Crystal, Symmetry, System, Theory, Least direct gap by G0W0 from HSE06 [eV], Excess of the least direct gap over the band gap by G0W0 from HSE06 [eV], observed
CsRb2KS4, P3m1, -, G0W0@HSE06, 4.18, 0.00, -
LiCaAs, Pnma, start: HSE06, G0W0@HSE06, 2.43, 0.05, -
perovskite NaSbO3, Pnma, -, G0W0@HSE06, 4.25, 0.00, "NaSbO3 (ilmenite, R-3): band gap = 3.6 eV"
KBa2ScS4, Cmmm, start: HSE06, G0W0@HSE06, 3.74, 0.00, -
Rb2LiVS4, Fddd, -, G0W0@HSE06, 3.46, 0.00, -
Ne2MoS2, P3m1, start: HSE06, G0W0@HSE06, 2.50, 0.00, -
Cs2S, P63/mmc, -, G0W0@HSE06, 4.44, 0.08, -
Ru2TaIn, Fm-3m, start: HSE06, G0W0@HSE06, 0.31, 0.24, -